Computed values

Calculations on the band of the symmetric N-H stretch of weakly hydrogen-bonded NH2 bonded to Si (4 modes per cell) at the reacting site before the step N-H* + SiMe3(NMe2) → N-SiMe2(NMe2)* + CH4 on β-Si3N4(0001) with 6.0 NH2 and 6.0 NH per nm² (1.5 nm² cell) with rev-vdW-DF2 yield an average length of the bonds undergoing the stretching vibration of 1.021 Å.
With r²SCAN, we obtain for a Ti vacancy in orthorhombic Al2Ti (space group Cmmm) (a < b setting) a relaxation volume V_rel calculated with a supercell of 96 lattice sites of -3.2 Å3.
Calculations on Rh_4 on low-temperature (α) cristobalite SiO2(101), 4.9 F·nm⁻² (lowest total energy among the structures sampled, no cluster-surface reaction) with HSE06+D3(BJ)//r2SCAN+rVV10 (remark: the same calculation in r2SCAN+rVV10 missed its lab check; an atom lies within the surface; rests on an intact structure that is metastable against reacting with the surface) yield an E_b/n relative to isolated adatoms (positive = attractive) of 1.53 eV.
With HSE06 on r2SCAN geometries, we obtain for an In atom (bonded to 5 O at 2.07 to 2.25 Å) in amorphous indium gallium zinc oxide with an atomic ratio of In:Ga:Zn = 1:1:2 (sample 6, generated by quenching, no defect introduced) (remark: such values missed their lab check, which had only other elements; a learned potential made the glass; the sign means little, as η is near 1) a nuclear quadrupole interaction constant C_Q(¹¹⁵In) of 223 MHz.